formula; symmetry; system; functional; remark; defect formation enthalpy ΔH_f [eV]
Al3 Y3 Zn2; Cmcm; neutral Y self-interstitial, 48-atom supercell, elemental reference states; r2SCAN+SOC; doubtful: it includes the strain energy of another functional's geometry; 1.98
C3 Si5; I-42m; neutral C vacancy (site 2 of 2), 40-atom simulation cell, C-rich chemical potentials; GGA-PBEsol; -; -0.36
Al1 As4 In3; I-42m; neutral As-on-Al antisite defect, 40-atom supercell, elemental reference states; rev-vdW-DF2; doubtful: it includes the strain energy of another functional's geometry; 2.19
Ga3 La2 Pt4 Zn1; P-4m2; neutral La-on-Ga antisite defect (5-fold site), 30-atom supercell, elemental reference states; r²SCAN; -; 1.57
Ba1 Cr1 Cu1 Te3; P2_1/m; neutral Te vacancy (next to 1 Cr and 3 Cu), 24-atom supercell, elemental reference states; PET-OMat-S (machine-learned potential); -; 2.42
Pb6 Se4 Sn1 Te3; Cm; neutral Pb vacancy (site 1 of 6), 42-atom supercell, elemental reference states; AM05; doubtful: it includes the strain energy of another functional's geometry; 1.94
In1 Mo3 S3; P6_3/m; neutral In self-interstitial, 28-atom supercell, elemental reference states; DFT-LDA; doubtful: it includes the strain energy of another functional's geometry; 0.29
Ge4 La2 Rh3 Zn1; P-4m2; neutral Ge vacancy (site 3 of 3), 30-atom supercell, elemental reference states; BEEF-vdW; doubtful: it includes the strain energy of another functional's geometry; 1.38
Ga3 In1 Se4; Pmm2; neutral Ga-on-In antisite defect, 32-atom supercell, elemental reference states; PET-OMAD-S (machine-learned potential); doubtful: it includes the strain energy of another functional's geometry; -0.09
C4 Hf3 Ti2 W3; P3m1; neutral Ti-on-W antisite defect (site 1 of 3), 48-atom supercell, elemental reference states; GGA-PBEsol; -; -2.14
Ba1 Bi1 Sb1 Zn1; C2/m; neutral Sb vacancy, 32-atom supercell, elemental reference states; MACE-MPA-0 (machine-learned potential); -; 1.66
H1 S2 Sb1; P-1; neutral Sb vacancy, 32-atom supercell, elemental reference states; MS1; doubtful: it includes the strain energy of another functional's geometry; 2.37